DFT results

| Compound | Symmetry | measured | Theory | ΔHf [eV per atom] |
|---|---|---|---|---|
| Ti6Pt7Ge3As4 | R3 | - | r2SCAN meta-GGA | -0.88 |
| Gd2WO6 | P212121 | Gd2WO6 (C2/c): formation enthalpy = -2824 kJ/mol | r2SCAN meta-GGA | -3.24 |
| SrSn3Se4 | R-3m | - | r2SCAN+rVV10 | -0.90 |
| CuSnSi3As3 | Cm | - | r2SCAN meta-GGA | 0.07 |